Calculated properties

Crystal & Space group & System & Functional & Remark & Result & expt. \\
\hline
ordered In$_{0.75}$Ga$_{0.25}$Te & - & ultrathin sheet, uniaxially strained by +0.75% along a shortest lattice vector & PBEsol & - & electron effective mass m* 0.18 m₀ & - \\
AgCs$_{2}$F$_{6}$Rb & Fm$\bar{3}$m, no. 225 & - & SevenNet-0 (machine-learned potential) & doubtful: the cell is unstable against strain in DFT & B$_{0}$ 27 GPa & - \\
Al$_{3}$Fe$_{4}$Mn & P4/mmm, no. 123 & +1% uniaxial deformation along [001] & PBEsol & - & average lateral strain -0.328 % & - \\
F$_{6}$NaTa & R$\bar{3}$m, no. 166 & - & HSE06 & - & atomic volume 16.9 Å^3/atom & - \\
GeSi7 & P-4m2 & - & GFN1-xTB (tight binding) & without LO-TO splitting & maximum zone-center phonon frequency (no LO-TO splitting) 440 1/cm & - \\
Au$_{3}$PSSe$_{3}$ & Cm, no. 8 & - & PET-OMAD-S (machine-learned potential) & - & E$_{f}$ 0.05 eV atom⁻¹ & - \\
MoCoPd2 & P4/mmm & - & r2SCAN & - & magnetic moment per atom 0.58 μB per atom & - \\
ordered ZnS$_{0.4}$Se$_{0.4}$Te$_{0.2}$ & P$\bar{1}$, no. 2 & - & HSE06 & - & theoretical energy gap 0.00 eV & - \\
Sc$_{4}$Se$_{3}$Ti & Cmmm, no. 65 & - & PET-OMat-S (machine-learned potential) & not the ground state & B$_{0}$ 72 GPa & - \\
AgAl$_{3}$Ti$_{2}$ & P6$_{3}$/mmc, no. 194 & - & SCAN & - & density of states within about 0.4 eV of the Fermi energy 0.558 states/eV per atom; electron spin polarization in an energy window around E$_{F}$ -28.26 %; highest spin moment of any atom 0.772 μ_B & - \\
AlNa$_{2}$O$_{4}$V & P2/m, no. 10 & - & MACE-MPA-0 (machine-learned potential) & not the ground state & B$_{0}$ 121 GPa & - \\
ordered Ga$_{0.625}$Al$_{0.375}$Te$_{0.375}$Se$_{0.625}$ & P3m1, no. 156 & - & vdW-DF3-opt2 & doubtful: it includes the strain energy of another functional's geometry & E$_{f}$ -0.51 eV atom⁻¹ & - \\
CdNi$_{2}$Se$_{5}$Zn$_{2}$ & I$\bar{4}$m2, no. 119 & - & PBEsol & - & theoretical energy gap 0.00 eV & - \\
hexagonal La$_{2}$O$_{3}$ & - & shear strain of +3.6% between the [0001] and [1$\bar{1}$00] directions & WC & - & elastic strain energy 4.724 meV per atom; shear stress 2.599 GPa & - \\
BaF$_{2}$Mg & R$\bar{3}$m, no. 166 & - & HSE06 & - & density of states within about 0.2 eV of the Fermi energy 0.098 states/eV per atom & - \\
MoNb$_{6}$Pd & Cmmm, no. 65 & at p = 12 GPa & SCAN & - & density of states within about 0.2 eV of the Fermi energy 0.712 states/eV per atom & - \\
InAlTe2 & R3m & - & PBEsol & - & density of states within about 0.2 eV of the Fermi energy 0.254 states/eV per atom; average electron speed at the Fermi level 6.240 10⁵ m/s; ΔE (vs. I4/mcm phase) 48.78 meV per atom & - \\
HgSSnTe & I$\bar{4}$m2, no. 119 & - & SG4 & - & theoretical energy gap 0.00 eV & - \\
HgK$_{2}$Se$_{4}$Ti & I$\bar{4}$2m, no. 121 & - & LDA & - & atomic volume 24.9 Å^3/atom & - \\
AlGaNiY & Cmc2$_{1}$, no. 36 & - & SCAN & doubtful: it includes the strain energy of another functional's geometry & E$_{f}$ -0.76 eV atom⁻¹ & - \\
TiNb5Ga2C2 & Amm2 & on the lattice of Zr5TiGa2C2 & MACE-MPA-0 (machine-learned potential) & - & VRH shear modulus G 43.39 GPa; isotropic Young's modulus in the Voigt–Reuss–Hill (VRH) scheme 102.8 GPa; Poisson's ratio (Voigt–Reuss–Hill average) 0.184; longitudinal sound velocity v$_{l}$ (polycrystalline) 4.111 km s⁻¹; transverse acoustic velocity v$_{T}$ in polycrystalline form 2.557 km s⁻¹; Debye temperature Θ$_{D}$ from the average sound velocity 326.9 K & - \\
PtSe$_{8}$Sn$_{2}$Ti & Cm, no. 8 & - & rev-vdW-DF2 & - & E$_{f}$ -0.53 eV atom⁻¹ & - \\
GdTe$_{2}$ & P4/nmm, no. 129 & - & mBEEF & doubtful & density of states within about 0.2 eV of the Fermi energy 0.200 states/eV per atom & - \\
AuCu$_{2}$In$_{2}$NiZr$_{2}$ & P$\bar{4}$m2, no. 115 & - & PBEsol & - & B$_{0}$ 142 GPa & - \\
Ag$_{2}$In$_{3}$Zn$_{3}$ & R32, no. 155 & constrained to the Ag$_{2}$Zn$_{3}$Al$_{3}$ lattice & LDA & - & density of states within about 0.2 eV of the Fermi energy 0.133 states/eV per atom & - \\
Fe4ZnGaN2 & P-6m2 & - & HSE06 & doubtful: the cell isn't fully relaxed & density of states within about 0.2 eV of the Fermi energy 0.257 states/eV per atom; electron spin polarization in an energy window around E$_{F}$ -1.06 %; highest spin moment of any atom 3.465 μ_B & - \\
Ni6Pd2Sn3Sb & Pmm2 & +0.5% uniaxial strain along [001] & HSE06 & - & density of states within about 0.4 eV of the Fermi energy 0.434 states/eV per atom; elastic strain energy 0.207 meV per atom; tension-positive uniaxial stress 0.653 GPa & - \\
wurtzite AlSb & - & - & HSE06 & - & theoretical energy gap 1.54 eV & AlSb (F-43m): band gap = 1.63 eV (300 K, bulk) \\
Pb$_{4}$ScTiZr$_{4}$ & P4/m, no. 83 & - & HISS+SOC & - & theoretical energy gap 0.00 eV & - \\
C$_{3}$NbSi$_{2}$ & P3m1, no. 156 & at p = 6 GPa & SevenNet-0 (machine-learned potential) & - & atomic volume 11.4 Å^3/atom & - \\
Ga$_{2}$O$_{7}$Si$_{2}$ & C2/m, no. 12 & -1.2% uniaxial deformation along [001] & HSE06 & - & theoretical minimum direct energy gap 5.689 eV & - \\
IrGe & Pnma & at 12 GPa & rSCAN & - & density of states within about 0.2 eV of the Fermi energy 0.463 states/eV per atom & - \\